Computed values

When an adlayer of NH2 on Al-terminated γ-TiAl(110) (1.37 nm² cell) is calculated with optB88-vdW//rev-vdW-DF2 (remark: not checked against measurements; at best metastable in rev-vdW-DF2; a forced packing, past saturation), the average formation energy per adsorbate at a coverage of 17.5 nm⁻², relative to gas-phase NH3 and H2 is -0.12 eV. When copper diffusing interstitially in TiC (space group Fm-3m, #225) is calculated with r²SCAN, the net atomic charge of Cu from Bader analysis, lowest-energy state is -0.49 e, the magnetic moment of Cu in the lowest-energy state is 0.0 Bohr magnetons, the relaxation volume in the lowest-energy state is 16.4 Å³, the minimum Cu-C distance in the ground state is 1.99 Å and the minimum Cu-Ti distance in the ground state is 2.36 Å. We ran RPBE at r²SCAN's lattice on the B_Ga–V_Ga complex in GaAs (charge -3, Cs symmetry, local vibrational mode: the highest of 3) and found that its harmonic frequency calculated in the 64-atom host supercell with one k-point is 550 cm-1. We ran LAK + Landauer transport on the hcp Os(0001) / fcc Rh(111) junction (listed from the bottom up, strained by up to 0.9%, close-packed rows parallel) (remark: the same calculation in r2SCAN missed its lab check; an idealized interface) and found that its specific resistance (resistance × area) is 0.518 fΩ m², its mean electron reflection probability for incidence from the lower Os is 35.8 %, its average probability that an electron coming from the upper Rh is reflected is 58.7 % and its conductance per area from the Landauer formula is 0.9116 ×10¹⁵ S/m². When the reaction MoO(acac)2* → MoO(acac)* + acac* on Mo(321) (acac: acetylacetonate) is calculated with r²SCAN+rVV10//rev-vdW-DF2 (remark: this method puts whole depositions too far uphill), the energy change of the surface reaction, each species adsorbed on its own is -1.42 eV. When the reaction AlH2(acac)* → AlH(acac)* + H* on Al/Co-terminated CoAl(110) (acac: acetylacetonate) is calculated with rev-vdW-DF2 (remark: this method missed its lab check), the activation energy from the adsorbed reactant is 0.02 eV and the transition-state energy referenced to the vapour-phase reactant is -3.47 eV. We ran GGA-PBEsol on Cl substituting for Si at the coincidence interface of Si-terminated CoSi2(111) with bcc Ta(110) (1 solute per 1.22 nm², 5:8 surface unit cell match, twist angle 24.7°, Ta strain 0.5% and -1.5%) (remark: the same calculation in r2SCAN missed its lab check; an idealized interface, with no sites tried inside the Ta; the conductor would break within itself first) and found that its Rice-Wang change in work of separation per solute atom, solute on the CoSi2 fracture surface (negative if embrittling) is -2.24 eV. We ran transition-state theory with Eckart tunneling on r²SCAN-D4//ωB97X-D3(BJ) on the abstraction reaction NbCl5 + H → NbCl4 + HCl in the gas phase (remark: not checked against measurements) and found that its log₁₀ of the rate coefficient in cm³ molecule⁻¹ s⁻¹ at 100 °C in the high-pressure limit is -9.1, its log₁₀ of the rate coefficient in cm³ molecule⁻¹ s⁻¹ at 200 °C in the high-pressure limit is -9.2, its log₁₀ of the rate coefficient in cm³ molecule⁻¹ s⁻¹ at 300 °C in the high-pressure limit is -9.3 and its log₁₀ of the rate coefficient in cm³ molecule⁻¹ s⁻¹ at 400 °C in the high-pressure limit is -9.3. When an O atom (bonded to 1 In, 1 Ga and 2 Zn; 2.68 Å from the defect) at an O vacancy holding one H (charge -1; as H on metal; the missing O was bonded to 1 In and 2 Zn; nearest metals Zn at 1.9 Å, In at 2.2 Å, Zn at 2.4 Å, Ga at 3.0 Å and Zn at 3.5 Å) in amorphous-phase InGaZnO4 is calculated with r²SCAN (remark: such values missed their lab check; a learned potential made the glass; metals trap two of the electrons, and in HSE06 such forms are almost never as stable as charge +1), the ¹⁷O quadrupole coupling constant (C_Q) is -3.01 MHz and the quadrupolar asymmetry is 0.42. We ran r²SCAN ΔSCF on r²SCAN+rVV10 geometries on a C atom (in a molecule with no bond to the surface; bonded to 4 C) of intact adsorbed dicobalt hexacarbonyl tert-butylacetylene on SiO2 (amorphous, 4.1 surface OH per nm²) (surface concentration Γ = 0.69 nm⁻²) (remark: its lab check passed, but had no case like this; one small patch, and a learned potential made the glass; the surface is metastable, as it has a lower form) and found that its C 1s XPS binding energy referred to the vacuum level of the surface before adsorption and calibrated to a single measured peak is 290.33 eV. We ran transition-state theory on r²SCAN+rVV10 (no better than guessing on published processes) on the initial uptake of Hf(NO3)4 with no inhibitor on adsorbate-free C54-TiSi2(001) with respect to amorphous SiO2 with 4.1 surface OH groups/nm² (precursor pressure of 10 Pa) (remark: this method missed its lab check on sticking probabilities; first steps on ideal surfaces, not a film's selectivity; one patch of a glass that a learned potential made; the limits are for a further step that takes 1 s or no time; the slab has a lower form; this approach missed its lab check on selectivity; uptake on TiSi2(001) may be too high) and found that its lower limit of lg(r_TiSi2(001)/r_SiO2) at 150 °C is 0.0 and its log10(r_TiSi2(001)/r_SiO2) upper bound (150 °C) is 1.8. We ran r²SCAN+rVV10 on Zn/Mo co-doped tetragonal ZrO2 (P42/nmc) with 3.12% Zn and 3.12% Mo on the cation sites (zero pressure, one Zr30ZnMoO64 SQS) and found that its average Bader charge per Zn atom is 1.40 e, its average Bader charge per Zr atom is 2.70 e, its average Bader charge per Mo atom is 2.82 e and its average Bader charge per O atom is -1.33 e.